Simulation summary

2H-aluminum nitride, H<sub>i</sub> center, in its lowest form at each charge
functional: r²SCAN
remark: not checked against measurements
relaxation volume (charge +1, Fermi level at the valence band top): 5.5 Å³
relaxation volume (charge +1, Fermi level at the conduction band bottom): 12.3 Å³
slope of the formation energy with tensile biaxial strain in the (001) plane (charge +1, Fermi level at the valence band top): 6 meV/%
slope of the formation energy with tensile strain under uniaxial stress along [100] (charge +1, Fermi level at the valence band top): 2 meV/%